Q: What does r2SCAN+SOC give for HfNbSnC [P-3m1]?
A: The formation energy is -0.7 eV/atom.

Task: estimate the PET-MAD-S 1.6 (machine-learned potential) result for In$_3$NAs$_2$ [P3m1, no. 156] (+2% biaxial strain in the (10-10) plane, other dimensions held).
Answer: energy relative to the unstrained cell 9.446 meV/atom and mean in-plane stress, positive in tension 3.011 GPa

Q: What does DFT (PBEsol) give for PbSi$_6$C$_7$ [I-4m2, no. 119] (remark: doubtful)?
A: The hole mass (harmonic mean over directions) is 0.817 m_e.

Q: What does PET-OMat-S (machine-learned potential) give for GdPt$_5$Al$_2$ intermetallic [I4/mmm, no. 139]?
A: The formation energy is -1.0 eV/atom.

Q: What does GW (G₀W₀@HSE06) give for Al$_2$BaSiSe$_6$ [P1, no. 1] (+2.4% biaxial strain in the (010) plane, other dimensions held)?
A: The calculated smallest direct gap is 4.318 eV.

Q: What does SevenNet-l3i5 (machine-learned potential) give for ZrPdAg$_2$ intermetallic [I4/mmm, no. 139]?
A: The bulk modulus is 121 GPa.

Q: What does optPBE-vdW give for AlP$_3$ (aluminum phosphide) [R-3m, no. 166]?
A: The bulk modulus is 66 GPa.

Task: estimate the DFT (PBEsol) result for CuInGeO4 [I-4].
Answer: lowest optical phonon at the zone centre (negative if imaginary) -39.57 cm⁻¹